First-principles data

formula  system  theory  remark  d_min(Zn–O) [Å]  maximum Zn–O bond length [Å]  Zn–C bond length to the adsorbate [Å]
bare wurtzite ZnO(10-10)  surface Zn atom (bonded to 3 O, and to C of the adsorbate; level with the adsorbate-free surface's top heavy atom) beside the adsorbed product of the step AlMe3 → AlMe2* + Me*, coverage 0.75 per nm²  r2SCAN+rVV10  the product may have lower forms  1.93  2.02  2.26